Calculated properties

Compound & Symmetry & Case & Functional & Remark & Result \\
\hline
slab model of the orthorhombic Pca21 ZrO$_2$ (101) surface (free-standing, 8 cation layers) & - & polar axis c, with 3 HF taken up on each face per 37 Å² cell & r2SCAN+rVV10 & not checked against measurements; it may have no barrier to the lower form; sensitive to the arrangement of H; only metastable & vacuum level at the polarization's positive face minus that at its negative face -2.21 eV; change in ionisation energy from the bare film (from the bulk band edge, mean of both faces) 0.08 eV \\
amorphous In-Zn mixed oxide with a molar In-to-Zn ratio of 1:3 & - & O atom (neighbours Zn at 1.90 Å (which has 4 O), In at 2.12 Å (5 O), Zn at 2.17 Å (5 O), In at 2.18 Å (6 O)), defect-free, quenched sample 3, 1 eV broadening, energy scale calibrated to ZnO's measured peak & r2SCAN with half a core hole & not checked against measurements; a learned potential made the glass & peak cross-section of the O K-edge absorption (1st of 4 peaks) 1.05 Mb; peak cross-section of the O K-edge absorption (2nd of 4 peaks) 0.97 Mb; peak cross-section of the O K-edge absorption (3rd of 4 peaks) 0.54 Mb; peak cross-section of the O K-edge absorption (4th of 4 peaks) 0.51 Mb \\
gas-phase fragmentation of the rearranged NbBr$_5$⁺ cation to NbBr$_4$⁺ and atomic bromine & - & - & ωB97M-V//ωB97X-D3(BJ) & not checked against measurements & dissociation energy at 0 K 0.35 eV \\
wurtzite GaN co-doped with Mg (8.33% of cation sites) and Zr (8.33% of cation sites) & - & (0001) film at -2% biaxial strain, one quasi-random Ga40Mg4Zr4N48 cell & r2SCAN+rVV10 & this method missed its lab check & optical permittivity perpendicular to c 5.50; optical permittivity along c 5.79 \\
monoclinic ZrO2(010) between TiN(001) electrodes with 5.5 more O per nm² & - & O atom (bonded to 1 Ti at 1.85 Å and 2 Zr at 2.11 to 2.29 Å; 1.1 Å from the defect's centre; 2.0 Å into the monoclinic ZrO2(010) from the electrode's outer plane) at an O vacancy (2.0 Å into the monoclinic ZrO2(010) from the electrode's outer plane) in a stack & LAK ΔSCF on r2SCAN geometries & atoms' shifts narrowly missed their lab check; one small model of the interface; includes a wider rearrangement of the stack; atoms move off their sites; the defect has rebonded away from its first site & core-level O 1s binding-energy shift (relative to the same atom without the defect) 0.27 eV \\
methylated amorphous SiO2 (a model of SiOCH), with 2.8 Si-CH3 and 1.4 OH per nm² & - & reaction O-H* + SiCl4 → O-SiCl3* + HCl, 1.45 nm² cell & r2SCAN+rVV10 & not checked against measurements; one patch of a glass that a learned potential made; the slab may have a lower form & reaction energy (from the separated reactants to the adsorbed products) -0.77 eV; reaction energy (from the separated reactants to the separated products) -0.52 eV; desorption energy of the gaseous product 0.25 eV \\
NH$_2$NH on O/Ru(0001) at an O precoverage of 9.8 atoms/nm² & - & 1.02 nm² cell & optB88-vdW//rev-vdW-DF2 & the same calculation in rev-vdW-DF2 missed its lab check on clean surfaces & formation energy (against NH3(g) and H2(g)) 0.14 eV; change in adsorption energy from the clean surface (positive if weaker) 0.06 eV \\
Si$_3$H$_8$(ads) on HfSi(210) (Si-term., b < c < a) & - & - & detailed balance with unit sticking on RPBE//rev-vdW-DF2 & the same calculation in rev-vdW-DF2 missed its lab check on binding energies; an adsorbate has partly split & log10 of the desorption rate constant in s⁻¹ (200 °C) 9.1; log10 of the desorption rate constant in s⁻¹ (300 °C) 10.9; log10 of the desorption rate constant in s⁻¹ (400 °C) 12.2 \\
p(2×2)-O/Ir(111) (0.25 ML, fcc hollow) & - & O atom (bonded to H and C; donating an H bond to O) of intact adsorbed HCOOH, coverage 0.98 per nm² & r2SCAN on r2SCAN+rVV10 geometries & - & Bader charge of O (ground state) -1.22 e; Bader charge of O (with the core hole, counting its charge) -0.74 e; adsorbate's gain of Bader electrons with the core hole (which overstates the charge transfer) 0.51 \\
Cu & Fm-3m & solute W on the (111) surface, unreconstructed, with the A step (close-packed, with a square microfacet), on the vicinal (557) surface with terraces 12.4 Å wide, one W per 7.6 Å of step & PBEsol & not checked against measurements & binding energy to the step (from its best terrace site to its best step site, positive if it gathers at steps) 0.27 eV; change in the step energy per length (on moving the W from the terrace to the step) -36 meV/Å; log10 of the ratio of its best step site's occupancy to its best terrace site's (dilute Boltzmann estimate at 25 °C) 4.6; log10 of the ratio of its best step site's occupancy to its best terrace site's (dilute Boltzmann estimate at 200 °C) 2.9; log10 of the ratio of its best step site's occupancy to its best terrace site's (dilute Boltzmann estimate at 400 °C) 2.0 \\
Si$_4$O$_5$N$_2$ on (001)-oriented Si & - & Si dangling bond (backed by three Si, a centre of the Pb family) near the interface, 0.9 Å into the Si from interface 1, total charge +1, reaction: among the atoms of Si-H + H in a bond of the channel, a step that breaks Si-H and Si-H and forms Si-Si and H-H & r2SCAN + transition-state theory with a kT/h prefactor & one path at one site in one model; a more direct path may be much lower; a lower spin state wasn't relaxed; the same calculation in HSE06 missed its lab check & log10 of the zero-point-corrected forward rate per second (at 125 °C) -2.1; log10 of the zero-point-corrected forward rate per second (at 400 °C) 4.3 \\
two paired substitutional Sc on Al sites at the 180° domain boundary on the (21$\bar{3}$0) plane in wurtzite AlN & - & an IDB* with a kink every 2½ cells, whose step moves those kinks, charge 0, defect at (0.333, 0.667, 0) and (-0.333, 0.333, -0.5) of the non-polar parent's cell, one defect per 82 Å² of wall & PBEsol on r2SCAN+rVV10 geometries & not checked against measurements & binding energy to the wall (positive if they attract) 0.136 eV; size of its energy difference between the two domains 0.000 eV \\